Simulation summary

1. bare Mo(110), ordered monolayer of the alkyne C10H18 (R-C≡CH → RCC* + ½ H2, R = octyl): rev-vdW-DF2 (remark: this kind of calculation missed its lab check) surface coverage that minimizes the energy per molecule (out of 3.58, 4.09 and 4.77) 3.58 molecules/nm²
2. Cu(100) (clean surface), ordered monolayer of the thiol C4H10S (R-SH → RS* + ½ H2, R = butyl): optB88-vdW on rev-vdW-DF2 geometries (remark: this kind of calculation missed its lab check; without the metal adatoms that real thiolates bind) surface coverage that minimizes the energy per molecule (out of 3.94, 4.51 and 5.26) 4.51 molecules/nm²